According to r²SCAN+rVV10, harmonic, Al2GeS (space group I-42d) (element: Al) has a 1D u$_{rms}$(Al) at 298 K (r2SCAN) of 0.099 Å.